In-Ga-Zn oxide (amorphous, 2:3:1 metal atomic ratio), undefected by HSE06 on r2SCAN geometries (remark: such values missed their lab check; a learned potential made the glass) → mean size of the quadrupole coupling C_Q of ¹⁷O (mean over 8 quenched samples) 4.32 MHz, mean size of the quadrupole coupling C_Q of ¹⁷O (lowest of 8 quenched samples) 4.08 MHz, mean size of the quadrupole coupling C_Q of ¹⁷O (highest of 8 quenched samples) 4.54 MHz, scatter (1σ) of the mean size of the quadrupole coupling C_Q of ¹⁷O (over 8 quenched samples) 0.16 MHz, mean size of the quadrupole coupling C_Q of ⁶⁷Zn (mean over 8 quenched samples) 22.0 MHz, mean size of the quadrupole coupling C_Q of ⁶⁷Zn (lowest of 8 quenched samples) 19.7 MHz
In-Ga-Zn oxide (amorphous, 4:1:1 metal atomic ratio), 102 O atoms, quenched structure 7, no defects by DFT-r2SCAN (remark: such values missed their lab check; a learned potential made the glass) → mean size of the quadrupole coupling C_Q of ¹⁷O (over all) 3.58 MHz, mean size of the quadrupole coupling C_Q of ¹⁷O (over the 45 bonded to 3 metals) 4.75 MHz, mean size of the quadrupole coupling C_Q of ¹⁷O (over the 57 bonded to 4 metals) 2.65 MHz
In-Ga-Zn oxide (amorphous, 5:1:3 metal atomic ratio), 96 O atoms, quenched structure 5, no defects by HSE06 on r2SCAN geometries (remark: such values missed their lab check; a learned potential made the glass) → mean size of the quadrupole coupling C_Q of ¹⁷O (over all) 3.14 MHz, mean size of the quadrupole coupling C_Q of ¹⁷O (over the 29 bonded to 3 metals) 4.63 MHz, mean size of the quadrupole coupling C_Q of ¹⁷O (over the 66 bonded to 4 metals) 2.51 MHz